Within rev-vdW-DF2, FeNiSSe (space group Pmm2, #25) ((001) biaxial strain, ε = +2%) is found to have a volume of 17.6 Å³ per atom.
Within LDA, Pb4SSeTe2 (space group Pm, #6) is found to have a theoretical smallest direct gap of 0.645 eV.
Within vdW-DF-C09, FeMoPBi (space group Pm, #6) is found to have a net magnetic moment of 0.24 μB per atom.
Within PBE, Ag2CO3 (space group C2/m) (on the lattice of Na2CO3) (remark: doubtful) is found to have a mean electronic relative permittivity of 4.489 and a long-wavelength refractive index (mean over directions) of 2.119.
Within LDA, hexagonal close-packed iridium (P = 10 GPa) (remark: without LO-TO splitting) is found to have a highest zone-center phonon frequency of 224 cm⁻¹.
Within PBEsol, Ge3Si (space group P3m1, #156) ((0001) biaxial strain, ε = -1.2%) is found to have an energy relative to the unstrained cell of 3.562 meV/atom and a mean in-plane stress, positive in tension of -2.276 GPa.
GeSi7C8 (space group P3m1) was studied in PBEsol, where its elastic constant C13 equals 58.48 GPa, its elastic constant C33 equals 531.6 GPa, its elastic constant C44 equals 152.8 GPa, its Poisson's ratio (Hill average) equals 0.175, its Vickers hardness (empirical estimate) equals 27.28 GPa and its longitudinal speed of sound in a polycrystal equals 11.28 km/s.
Within HSE06, MgCr2S4 (magnesium thiochromite) (space group Fd-3m, #227) (using the CdCr2S4 cell parameters) is found to have a theoretical band gap of 2.34 eV.
Within LDA, PdCo2IrGe2 (space group P-6m2, #187) is found to have a net magnetic moment of 0.28 μB per atom.
Within PBE, awaruite (Ni3Fe) (uniaxial [001] strain of -0.5%) is found to have a density of states within about 0.2 eV of the Fermi level of 0.722 states/eV per atom, a spin polarisation near the Fermi level of -57.63 % and a largest spin moment on one atom of 2.814 μB. In experiments on unstrained Ni3Fe (Pm-3m), the ordered moment is 3 μB (for Fe, ordered alloy, approximate value, neutron scattering).
YSc2AlN4 (space group I-4m2, #119) ((001) biaxial strain, ε = -1.5%) was studied in PBEsol, where its theoretical band gap equals 0.25 eV.
GeMo3C3Sn (space group P3m1, #156) (P = 10 GPa) was studied in PET-OMat-S (machine-learned potential), where its volume equals 14.6 Å³ per atom.